{"compound": "one F atom replacing one O atom in amorphous Ga-Zn oxide (Ga:Zn atomic ratio 1:1)", "system": "fourfold O site in the pristine host with Ga at 1.89 Å and Zn at 1.94, 1.97 and 2.05 Å, E_F = E_C, ½F2 and ½O2 as references", "method": "DD-PBE0", "remark": "a learned potential made the glass; not checked against measurements; one site in one model; includes a lasting rearrangement of the glass", "E_form, charge state +1 [eV]": 0.70, "E_form, charge state -1 [eV]": -0.56}
{"compound": "loss of one H atom from adsorbed H2O to the Ru(0001) surface, leaving OH* and H*", "method": "optB88-vdW//rev-vdW-DF2", "remark": "the same calculation in rev-vdW-DF2 missed its lab check", "E_TS − E_IS, with the adsorbed reactant as initial state [eV]": 0.84, "transition-state energy relative to the gas-phase reactant [eV]": 0.23}
{"compound": "gaseous TaCl5(PH3)⁻", "system": "doublet, anion of: pentachloro(phosphine)tantalum", "method": "ωB97X-D3(BJ)", "zero-point energy [eV]": 0.919}
{"compound": "4H-SiC", "system": "C(i), total spin moment of 2 μB in the 0 charge state and 1 μB in the -1 charge state, with a metastable structure in the -1 charge state", "method": "HISS", "remark": "the spin is unsure", "ΔQ (0/-1) [amu^½ Å]": 0.63, "max. atomic displacement, 0/-1 [Å]": 0.05}